Simulation summary

V₂Cr₆Mn in C2/m by r²SCAN → principal component of the electric field gradient at the vanadium site -0.99 ×10²¹ V/m², quadrupole asymmetry parameter for vanadium 0.77, magnitude of the V quadrupole coupling constant 1.24 MHz, highest NQR transition frequency for V 0.249 MHz, principal component of the electric field gradient at the manganese site -2.06 ×10²¹ V/m², quadrupole asymmetry parameter for manganese 0.62
Sc₂MgPd₄Al in R3̄m by r²SCAN → scandium 3d occupation number per atom 1.8, normalized first moment of the occupied Sc 3d projected density of states about E_F -2.66 eV, palladium 4d occupation number per atom 9.4, normalized first moment of the occupied Pd 4d projected density of states about E_F -3.58 eV, aluminum 3p occupation number per atom 2.5, normalized first moment of the occupied Al 3p projected density of states about E_F -2.98 eV
MnSnF4 in C2 by r²SCAN+U+rVV10 (remark: elastically unstable) → stiffness coefficient c11 66.7 GPa, stiffness coefficient c12 10.1 GPa, stiffness coefficient c13 19.7 GPa, stiffness coefficient c22 66.1 GPa, stiffness coefficient c23 24.8 GPa, stiffness coefficient c33 53.0 GPa
NiIrCu₁₄ in Amm2 by r²SCAN → density of states at the Fermi level 0.47 per eV per atom
BaGeP in P2₁/m by r²SCAN+rVV10 → principal component of the electric field gradient at the barium site 7.22 ×10²¹ V/m², quadrupole asymmetry parameter for barium 0.11, magnitude of the Ba quadrupole coupling constant 41.2 MHz, highest NQR transition frequency for Ba 20.6 MHz, principal component of the electric field gradient at the germanium site -13.5 ×10²¹ V/m², quadrupole asymmetry parameter for germanium 0.02
Sr₃In₂N₄ in C2/c by r²SCAN shifted to the HSE06 gap → computed absorption threshold measured from the band-gap energy 0.08 eV, E_onset (direct absorption, α = 10/μm) 2.93 eV, coefficient of direct absorption for 589 nm light 4.1 per μm, photovoltaic efficiency limit of a 0.5 μm film from direct optical transitions 24.8 %
SrGe₂Br₆ in P2₁/c by r²SCAN+rVV10 → average electron effective mass 1.20 mₑ
RbTlSrCl₆ in P3̄1c by r²SCAN+rVV10 → magnitude of the Cl quadrupole coupling constant 24.8 MHz, highest NQR transition frequency for Cl 12.6 MHz
Y3P2Te in P63/mmc by r²SCAN+rVV10 → resistivity–mean free path product along the worst axis 950 ×10⁻¹⁶ Ω m²
C₁₂H₁₇PS₃ in P2₁ by r²SCAN+rVV10 → atomic volume 10.1 Å3/atom
C₁₂H₉CdN₃O₄ in P1̄ by r²SCAN+rVV10 → hole effective mass m_h* at 12° from [010] 14 mₑ, hole effective mass at 17° from [101̄] 15 mₑ, hole effective mass at 4° from [101] 42 mₑ
La6Mg23Ge in Fm-3m by r²SCAN → La 5d PDOS at E_F (states/eV/La atom) 1.39, La 4f PDOS at E_F (states/eV/La atom) 0.097, Ge 4s PDOS at E_F (states/eV/Ge atom) 0.011, Ge 4p PDOS at E_F (states/eV/Ge atom) 0.15